formula & symmetry & system & method & remark & formation energy [eV atom⁻¹] \\
\hline
HfSr$_{2}$Te$_{4}$ & Pbam & - & MACE-MPA-0 (machine-learned potential) & - & -1.30 \\
HfSeTe & Pm & two-dimensional crystal, 1-layer slab & HSE06+D3(BJ) & doubtful: it includes the strain energy of another functional's geometry & -1.06 \\
Cu4Hg2SnGeS8 & Amm2 & - & PET-OMat-S (machine-learned potential) & - & -0.29 \\
ILi$_{2}$O$_{6}$Y & R-3 & - & HSE06 & - & -1.80 \\
IrAl6Si2 & P-62m & - & LDA & doubtful: it includes the strain energy of another functional's geometry & -0.30 \\
Ag9In5 & P3m1 & - & MS2 & doubtful: it includes the strain energy of another functional's geometry & 0.06 \\
Ga2GeS & I-42d & - & PBEsol+D3 & doubtful: it includes the strain energy of another functional's geometry & -0.37 \\
Y4SnSbS2 & P2/m & - & r2SCAN & - & -1.68 \\
Al$_{5}$NiPt$_{4}$ & Cmmm & - & PET-OMat-S (machine-learned potential) & - & -0.88 \\
AlF$_{5}$HLu & I4mm & - & PBEsol & - & -3.15 \\
Ba$_{2}$N$_{3}$Nb & C2/c & - & PET-MAD-S 1.6 (machine-learned potential) & - & -1.30 \\
Ge$_{4}$MoNb & C2/m & - & PBEsol & - & -0.31 \\